Computed values

Formula	Space group	System	Method	Remark	Result	lab value
Zn4SSe3	Pm	-	MACE-MPA-0+D3(BJ) (machine-learned potential)	-	average volume per atom 22.0 Å3/atom	-
A15 trimolybdenum silicide	-	(110) in-plane biaxial strain of -1%	DFT (PBE)	doubtful	average DOS within approximately ±0.2 eV of the Fermi level 0.425 states/eV per atom	-
orthorhombic FeCoPtNi	Pmmm, no. 47	+1.6% equibiaxial strain in (010), other strain components zero	DFT (PBEsol)	doubtful	E_strained − E_unstrained 9.070 meV/atom	-
rhombohedral Cd₅Se₂Te₃	R3m, no. 160	-	hybrid DFT (HSE06)	-	calculated lowest direct bandgap 1.030 eV	-
orthorhombic Ti₂VMoSi₄	Pmm2, no. 25	-	PET-OMAD-S (machine-learned potential)	doubtful: it relaxed to a cell whose proportions differ from the given one's by over 8%	ΔEf -0.47 eV/atom	-
GeBiSbTe4	-	sheet, +3% uniaxial strain along a shortest lattice vector	DFT (LDA)	doubtful	CBM depth below vacuum 4.43 eV	-
GeSi2O6	C2	+1.5% biaxial strain in the (100) plane	rigid-ion Morse (force field)	-	average volume per atom 14.1 Å3/atom	-
β-silver aluminium oxide	-	(010) in-plane biaxial strain of -1.2%	WC	-	E_strained − E_unstrained 1.420 meV/atom; average in-plane normal stress (+ tensile, − compressive) -1.492 GPa	-
monoclinic Ru₂GaP	P2₁, no. 4	uniaxial strain ε = -2% along [001]	r²SCANh	doubtful: the step to a band edge, which was taken from another method's bands, may not hold here	calculated Eg 0.52 eV	-
Hf2GeSiO8	Pmmm	-	DFT (PBE)	-	ΔEf -2.64 eV/atom	-
2H-stannic sulfide	P3̄m1, no. 164	(0001) in-plane biaxial strain of -1.6%	GW (G0W0@PBE)	-	calculated lowest direct bandgap 2.693 eV	unstrained SnS2 (CdI2 type (C6), P-3m1): smallest direct gap 2.88 eV (direct transition, optical absorption)
rhombohedral CoNiO₄	R3̄m, no. 166	uniaxial strain ε = -1.5% along [112̄0]	PBE+D3(BJ)	-	calculated Eg 0.00 eV	-